DFT results

AlSb (aluminum antimonide) (F-43m), P substituting for Al (P_Al) / DD-RSH-CAM / shortest P–Sb bond length, q = -1: 2.58 angstrom / off-center displacement of P (charge state -1): 1.37 angstrom / shortest P–Al bond length, q = -2: 2.51 angstrom / off-center displacement of P (charge state -2): 1.18 angstrom